First-principles data

* MgCuZn₂Se₄ in I4̄2m, #121, (1 0 0) slab, 14.0 Å film: r2SCAN meta-GGA mean distance to the nearest neighbour 2.418 Å, distance between the film's outermost nuclei 14.41 Å, shortest distance between two atoms 2.369 Å
* Ba2PtPdGa6 in R-3m, Al substituting for Ga, 1 in 18: DFT (PBEsol) substitution energy -0.04 eV
* Ti₅Pt₅Ge₂Si₃ in Imm2, #44, neutral missing Ti atom (site 1 of 3), 30-atom cell, from the pure elements: r2SCAN meta-GGA defect formation energy 4.74 eV
* MgGeN₂ in I4̄2d, #122, substitutional S on the N site, 1 in 20: r2SCAN meta-GGA lattice constant a 4.731 Å, lattice constant c 8.714 Å, mean distance from the doped site to its 4 nearest neighbours 2.328 Å, change in volume per atom 4.006 %
* Mg₂CdZn₂Se₅ in Imm2, #44, substitutional Sb on the Se site (next to 3 Mg and 1 Zn), 5% Sb: r2SCAN meta-GGA calculated widest gap near the Fermi level 0.906 eV, calculated gap between filled and empty levels 0.623 eV
* V4AuC2S in P-6m2, (11-20) surface, 6.0 Å film: r2SCAN meta-GGA mean distance to the nearest neighbour 2.091 Å, distance between the film's outermost nuclei 5.514 Å, shortest distance between two atoms 1.899 Å
* Mo₂Rh₅Co in Amm2, #38: DFT (PBEsol) density of states within about 0.4 eV of the Fermi level 0.817 states/eV per atom, spin polarisation near the Fermi level 0.89 %, largest spin moment on one atom 0.692 μB
* CaNi4O8 in R-3m: r2SCAN meta-GGA density of states within about 0.4 eV of the Fermi level 0.292 states/eV per atom, spin polarisation near the Fermi level 13.07 %, largest spin moment on one atom 1.685 μB
* Rb₂In₂SeS₃ in Pm, #6: HSE06 hybrid DFT energy of formation -0.95 eV/atom
* CaB2N4H16 in C2/m, neutral N interstitial, 69-atom cell: r²SCAN+D3(BJ) net spin moment of the cell 1 μB, largest spin moment on one atom 0.108 μB
* Ge7Si5 in Pm, neutral Si vacancy (site 4 of 5), 24-atom cell, Ge-rich: HSE06 hybrid DFT (remark: doubtful: it includes the strain energy of another functional's geometry) defect formation energy 2.85 eV
* MgInAl in I4mm, #107, neutral Mg-on-Al antisite defect, 27-atom cell, from the pure elements: SevenNet-l3i5 (machine-learned potential) defect formation energy -0.24 eV